DFT results

Compound, System, Theory, Remark, Result
amorphous Ga-Zn oxide (Ga:Zn = 5:1), "O atom (of a hydroxyl; neighbours Ga at 1.91 Å (which has 5 O), Zn at 1.91 Å (4 O); H at 0.977 Å; 0.98 Å from the defect) at interstitial H (charge -1; as a hydroxyl; nearest metals Ga at 2.3 Å, Zn at 2.4 Å, Ga at 2.6 Å, Ga at 3.1 Å and Zn at 3.2 Å)", LAK on r2SCAN geometries, such values missed their lab check; a learned potential made the glass; metals trap two of the electrons, NQCC C_Q for ¹⁷O 7.73 MHz; EFG asymmetry parameter η 0.43
non-crystalline In-Zn oxide of metal composition In:Zn = 2:1, "O atom (bonded to 3 In and 1 Zn; 2.95 Å from the defect) at interstitial H (charge +1; as a hydroxyl; nearest metals In at 2.6 Å, Zn at 2.6 Å, In at 2.7 Å, In at 2.7 Å and In at 3.0 Å)", r²SCAN, such values missed their lab check; a learned potential made the glass; includes a lasting rearrangement of the glass, NQCC C_Q for ¹⁷O 1.93 MHz; EFG asymmetry parameter η 0.15
amorphous In-Ga oxide (In:Ga = 1:5), "O atom (bonded to 3 Ga; 3.53 Å from the defect) at interstitial H (charge -1; as a hydroxyl; nearest metals Ga at 2.2 Å, Ga at 2.3 Å, Ga at 2.3 Å, Ga at 2.6 Å and Ga at 2.7 Å)", LAK on r2SCAN geometries, "such values missed their lab check; a learned potential made the glass; metals trap two of the electrons, and in HSE06 such forms are almost never as stable as charge +1; includes a lasting rearrangement of the glass", NQCC C_Q for ¹⁷O 4.63 MHz
non-crystalline In-Ga oxide of metal composition In:Ga = 1:2, "O atom (bonded to 1 In and 2 Ga at 1.80 to 2.20 Å), defect-free, quenched sample 4", LAK on r2SCAN geometries, such values missed their lab check; a learned potential made the glass, NQCC C_Q for ¹⁷O 4.55 MHz